First-principles data

r²SCAN+rVV10 gives SrPdBi2 (space group Cmcm) an average atomic basin volume of strontium from Bader analysis of 21.9 Å3, an average atomic basin volume of palladium from Bader analysis of 24.2 Å3 and an average atomic basin volume of bismuth from Bader analysis of 35.4 Å3.
r2SCAN predicts that Zn3Ta2Hf4C3 (space group C2/c) has an average atomic basin volume of hafnium from Bader analysis of 13.9 Å3, an average atomic basin volume of tantalum from Bader analysis of 14.5 Å3, an average atomic basin volume of zinc from Bader analysis of 20.9 Å3 and an average atomic basin volume of carbon from Bader analysis of 12.8 Å3.
r2SCAN gives FeSi-type RuSi (space group P213) an average atomic basin volume of ruthenium from Bader analysis of 15.7 Å3 and an average atomic basin volume of silicon from Bader analysis of 10.3 Å3.
r2SCAN predicts that Mg2RhZn (space group Cmcm) has an average atomic basin volume of magnesium from Bader analysis of 6.4 Å3, an average atomic basin volume of rhodium from Bader analysis of 34.5 Å3 and an average atomic basin volume of zinc from Bader analysis of 18.9 Å3.
r2SCAN predicts that Zn5Pd6Si (space group Immm) has an average atomic basin volume of palladium from Bader analysis of 16.4 Å3, an average atomic basin volume of zinc from Bader analysis of 11.4 Å3 and an average atomic basin volume of silicon from Bader analysis of 11.1 Å3.
r²SCAN+U gives Ni3Fe2VP6O24 (space group R3) an average atomic basin volume of nickel from Bader analysis of 8.4 Å3, an average atomic basin volume of iron from Bader analysis of 8.4 Å3, an average atomic basin volume of vanadium from Bader analysis of 6.3 Å3, an average atomic basin volume of phosphorus from Bader analysis of 2.9 Å3 and an average atomic basin volume of oxygen from Bader analysis of 14.6 Å3.
r2SCAN gives Ga2Pt4Ba3 (space group C2/m) an average atomic basin volume of barium from Bader analysis of 26.8 Å3, an average atomic basin volume of platinum from Bader analysis of 29.4 Å3 and an average atomic basin volume of gallium from Bader analysis of 17.3 Å3.
r²SCAN+rVV10 gives UCdCa2S6 (space group R3) an average atomic basin volume of calcium from Bader analysis of 13.9 Å3, an average atomic basin volume of cadmium from Bader analysis of 16.9 Å3, an average atomic basin volume of uranium from Bader analysis of 17.3 Å3 and an average atomic basin volume of sulfur from Bader analysis of 30.3 Å3.